Formula  Symmetry  Theory  Crystallographic density Dx [g/cm³]  ΔE vs. competing phases [meV/atom]  Atomisation energy per atom [eV per atom]
Ga4Sc4O11  P1, triclinic  r²SCAN+rVV10  5.32  158  6.02